Calculated properties

When Pt₂Pb₃Se₃Te₂ (R-3m, No. 166) is calculated with r²SCAN-L, the D(E) averaged from about 0.2 eV below to about 0.2 eV above E_F is 0.443 states/eV per atom. We ran optB88-vdW on Ta₇Ni (I4/mmm, No. 139) (at 1.5 GPa) and found that its D(E) averaged from about 0.2 eV below to about 0.2 eV above E_F is 0.744 states/eV per atom. When CaRhAs (P42/mmc) is calculated with r²SCAN-L, the D(E) averaged from about 0.2 eV below to about 0.2 eV above E_F is 0.698 states/eV per atom. We ran DFT (PBEsol) on In₂NSb (R3m, No. 160) (+4.5% shear strain between [0001] and [11-20]) and found that its D(E) averaged from about 0.2 eV below to about 0.2 eV above E_F is 0.383 states/eV per atom, its average Fermi velocity is 4.910 10⁵ m/s, its E_strained − E_unstrained is 1.076 meV/atom and its shearing stress (τ) is 0.324 GPa. We ran DFT (LDA) on CrMn₂Co (Fm-3m, No. 225) (remark: doubtful) and found that its D(E) averaged from about 0.2 eV below to about 0.2 eV above E_F is 0.641 states/eV per atom, its average Fermi velocity is 2.748 10⁵ m/s, its spin polarization around the Fermi energy is 30.24 %, its largest atomic spin magnetic moment is 1.989 Bohr magnetons, its magnetocrystalline anisotropy energy (MAE, easy axis positive) is 0.000 meV/atom and its E_MCA/V (easy axis positive) is 0.000 MJ/m³. We ran DFT (r2SCAN) on BaCaP (P4/nmm) and found that its D(E) averaged from about 0.2 eV below to about 0.2 eV above E_F is 1.016 states/eV per atom. We ran AM05 on Zn₂LaSi₂ (P4/mmm, No. 123) (on the lattice of Mg2LaSi2) and found that its D(E) averaged from about 0.2 eV below to about 0.2 eV above E_F is 0.349 states/eV per atom. We ran DFT (PBEsol) on Nb₅C₄N (R-3m, No. 166) (at 10 GPa) and found that its D(E) averaged from about 0.2 eV below to about 0.2 eV above E_F is 0.366 states/eV per atom. When MoFeIr2 (Pmmm) (on the lattice of CrFeIr2) is calculated with DFT (r2SCAN), the D(E) averaged from about 0.2 eV below to about 0.2 eV above E_F is 0.613 states/eV per atom, the average Fermi velocity is 4.812 10⁵ m/s, the spin polarization around the Fermi energy is -31.52 %, the modulus of rigidity (Hill average) is 172.9 GPa, the VRH Young's modulus is 445.5 GPa and the largest atomic spin magnetic moment is 2.966 Bohr magnetons. We ran rSCAN on Mo₂Ru₃ (P3m1, No. 156) (at 12 GPa) and found that its D(E) averaged from about 0.2 eV below to about 0.2 eV above E_F is 0.839 states/eV per atom. When Lu₂SnO (P4/nmm, No. 129) (+4.5% uniaxial strain along [110]) is calculated with hybrid DFT (HSE06), the D(E) averaged from about 0.2 eV below to about 0.2 eV above E_F is 0.093 states/eV per atom. We ran rVV10 on Sn₂TiS₄Se₂ (C2/m, No. 12) and found that its D(E) averaged from about 0.2 eV below to about 0.2 eV above E_F is 0.231 states/eV per atom. When Pd₄Cu₃Sn₂ (C2/m, No. 12) (+2% biaxial strain in the (100) plane) is calculated with r²SCAN+D3(BJ)-ATM, the D(E) averaged from about 0.2 eV below to about 0.2 eV above E_F is 0.276 states/eV per atom and the mean biaxial stress (tension positive) is 4.940 GPa. We ran DFT (r2SCAN) on WLi₆ (Fm-3m, No. 225) (remark: doubtful: a missing or small moment may come from starting with too little spin, or none) and found that its D(E) averaged from about 0.2 eV below to about 0.2 eV above E_F is 1.438 states/eV per atom, its modulus of rigidity (Hill average) is 11.11 GPa, its VRH Young's modulus is 28.54 GPa, its stiffness matrix element C11 is 32.33 GPa, its stiffness matrix element C12 is 16.97 GPa and its stiffness matrix element C44 is 14.23 GPa. We ran DFT (PBEsol) on Y2PN2 (I4/mmm) and found that its D(E) averaged from about 0.2 eV below to about 0.2 eV above E_F is 0.430 states/eV per atom. We ran DFT (PBEsol) on HfZrW₂Si₂ (Amm2, No. 38) and found that its D(E) averaged from about 0.2 eV below to about 0.2 eV above E_F is 0.554 states/eV per atom. When Mo₂WCo₃AlGe₂ (Pm, No. 6) is calculated with DFT (PBEsol), the D(E) averaged from about 0.2 eV below to about 0.2 eV above E_F is 1.112 states/eV per atom. We ran hybrid DFT (HSE06) on Sc₅GaTe₄ (I4/m, No. 87) (at 2 GPa) and found that its D(E) averaged from about 0.2 eV below to about 0.2 eV above E_F is 0.343 states/eV per atom. We ran LDA+U on PbSrCrSnO₆ (F-43m, No. 216) (remark: doubtful: the average over energy may be far from the value at the Fermi level itself, and can even change the other way) and found that its D(E) averaged from about 0.2 eV below to about 0.2 eV above E_F is 0.489 states/eV per atom. When Cu₂CrGeSe₄ (I-42m, No. 121) (+3% biaxial strain in the (001) plane) is calculated with DFT (r2SCAN), the D(E) averaged from about 0.2 eV below to about 0.2 eV above E_F is 0.224 states/eV per atom, the spin polarization around the Fermi energy is 99.37 % and the largest atomic spin magnetic moment is 3.746 Bohr magnetons. When HgSnSeTe (Amm2, No. 38) (on the lattice of PbSnSeTe) is calculated with SOGGA11, the D(E) averaged from about 0.2 eV below to about 0.2 eV above E_F is 0.454 states/eV per atom and the average Fermi velocity is 5.290 10⁵ m/s. We ran DFT (r2SCAN) on BaAgCu₂ (R-3m, No. 166) and found that its D(E) averaged from about 0.2 eV below to about 0.2 eV above E_F is 0.409 states/eV per atom and its average Fermi velocity is 5.610 10⁵ m/s. We ran HSEsol+SOC on La₂Ti₂HfZrPt₄ (C222, No. 21) and found that its D(E) averaged from about 0.2 eV below to about 0.2 eV above E_F is 0.611 states/eV per atom. We ran GAM on Ni₇Pd₂ (P-31m, No. 162) and found that its D(E) averaged from about 0.2 eV below to about 0.2 eV above E_F is 1.914 states/eV per atom, its spin polarization around the Fermi energy is -85.19 % and its largest atomic spin magnetic moment is 0.781 Bohr magnetons. We ran N12 on Ta₂AlC MAX phase and found that its D(E) averaged from about 0.2 eV below to about 0.2 eV above E_F is 0.350 states/eV per atom. We ran DFT (r2SCAN) on In₄Pd₂GaAl (P-6m2, No. 187) and found that its D(E) averaged from about 0.2 eV below to about 0.2 eV above E_F is 0.380 states/eV per atom. When Ta3Co2Ga3 (P-62m) is calculated with TPSS, the D(E) averaged from about 0.2 eV below to about 0.2 eV above E_F is 0.862 states/eV per atom. We ran MS1 on TiSe2 (P63mc) and found that its D(E) averaged from about 0.2 eV below to about 0.2 eV above E_F is 0.233 states/eV per atom. When SrNi₂O₃ (Cmmm, No. 65) is calculated with DFT (PBEsol), the D(E) averaged from about 0.2 eV below to about 0.2 eV above E_F is 0.649 states/eV per atom, the spin polarization around the Fermi energy is -33.36 % and the largest atomic spin magnetic moment is 0.316 Bohr magnetons. We ran LDA (VWN) on Ga₂GeN (P6₃/mmc, No. 194) (at 3 GPa) and found that its D(E) averaged from about 0.2 eV below to about 0.2 eV above E_F is 0.349 states/eV per atom. When NbCo₃Te₄ (P-43m, No. 215) is calculated with SG4, the D(E) averaged from about 0.2 eV below to about 0.2 eV above E_F is 0.718 states/eV per atom, the modulus of rigidity (Hill average) is 21.19 GPa, the VRH Young's modulus is 56.91 GPa, the stiffness matrix element C11 is 85.24 GPa, the stiffness matrix element C12 is 47.77 GPa and the stiffness matrix element C44 is 23.01 GPa. When BaCu₂P₂ (I4/mmm, No. 139) is calculated with DFT (LDA), the D(E) averaged from about 0.2 eV below to about 0.2 eV above E_F is 0.490 states/eV per atom.